Simulation summary

Formula; Symmetry; System; Theory; Mean distance to the nearest neighbour [Å]; Distance between the film's outermost nuclei [Å]; Shortest distance between two atoms [Å]
Ni₄Co₄Mn; I4/mmm; (100) facet, film 14.8 angstroms in thickness; DFT (PBEsol); 2.397; 13.43; 2.309